Computed values

[HSE06] zirconium titanium molybdenum nitride (Zr₂Ti₄MoN₇) [C2/m]: DOS within ~0.4 eV of E_F = 0.348 states/eV per atom